DFT results

## amorphous InGaZnO4 generated with a cooling rate of 3 K/ps, O atom (bonded to 4 Zn at 1.89 to 2.10 Å), defect-free, melt-quenched sample 5
DFT-r2SCAN results
remark: such values missed their lab check; a learned potential made the glass
¹⁷O C_Q: -1.68 MHz
quadrupole asymmetry parameter η: 0.72